Computed values

Formula  Symmetry  Case  Method  Remark  Result
Pd15AgSn4  P4/mmm  Bi substituting for Sn (site 2 of 2), 1 in 8  r²SCAN+SOC  -  density of states within about 0.4 eV of the Fermi energy 0.564 states/eV per atom
InZnGeAs3  Cm  Bi_{Zn} center, 1 out of 6  r²SCAN  -  density of states within about 0.4 eV of the Fermi energy 0.120 states/eV per atom
Zn2Cu7Sc3  R-3m  Ag_{Cu} center (7-fold site), 14.3% Ag doping  HSE06  -  density of states within about 0.4 eV of the Fermi energy 0.524 states/eV per atom
PdSc6Si2  P31m  Bi_{Si} center, 1 out of 6  PBEsol  doubtful: the cells may differ in a second way, such as a distortion that only some of them made, so their differences needn't come from the stated change  energy of substitution 0.03 eV